According to hybrid DFT (HSE06), a film with its surfaces parallel to the (001) planes of CdHfF₆ (thickness t ≈ 8 Å) has a calculated smallest valence-to-conduction band gap at the same k-point of 7.623 eV. According to DFT-PBEsol, Cd₅STe₄(100) surface (Imm2) (4.5 Å thick layer) has a calculated smallest valence-to-conduction band gap at the same k-point of 2.028 eV. At the GW (G0W0@r²SCAN) level, indium tantalate (InTaO₄) (Cmmm) shows a calculated smallest valence-to-conduction band gap at the same k-point of 4.200 eV. According to hybrid DFT (HSE06), the (001) surface of CdAs2 (P41212) (5.1 Å film) has a calculated smallest valence-to-conduction band gap at the same k-point of 2.098 eV. At the DFT (r2SCAN) level, Cd₆S₂Se₃Te(10-10) surface (P31m) (12.9 Å thick layer) shows a calculated smallest valence-to-conduction band gap at the same k-point of 1.815 eV. At the hybrid DFT (HSE06) level, In₃NP₂(110) surface (Cmc2₁) (3.8 Å thick layer) shows a calculated smallest valence-to-conduction band gap at the same k-point of 2.831 eV. At the hybrid DFT (HSE06) level, BaSiTe₃(100) surface (P-1) (22.6 Å thick layer) shows a calculated smallest valence-to-conduction band gap at the same k-point of 1.825 eV. At the DFT (r2SCAN) level, the (110) surface of Ta2Se3 (P21/m) (5.9 Å film) shows a calculated smallest valence-to-conduction band gap at the same k-point of 0.191 eV.